Within CAM-B3LYP, ordered CdS0.125Se0.875 in P3m1 is found to have a calculated band gap of 4.0 eV. MgHg3SeSTe2 in Pm was studied in MACE-MPA-0 (machine-learned potential), where its lowest zone-center optical phonon frequency (negative if imaginary) equals 16.96 cm^-1. Within MACE-MPA-0 (machine-learned potential), Ba4Y3LuO10 in Cm is found to have a G_Hill of 38.50 GPa, an E_VRH of 100.6 GPa, a frequency of the highest optical mode at Γ in the computed cell of 607.7 cm^-1, an alloy formation enthalpy from the Ima2 parent compounds Ba2Lu2O5 and Ba2Y2O5 of 0.052 meV atom⁻¹, a Poisson's ratio from the Hill-averaged bulk and shear moduli of 0.307 and an isotropic aggregate V_P of 4.972 km s⁻¹. Within PET-OMAD-S (machine-learned potential), Sr3SSe2 in P-3m1 (remark: without LO-TO splitting) is found to have a highest Γ-point phonon frequency of 232 cm^-1.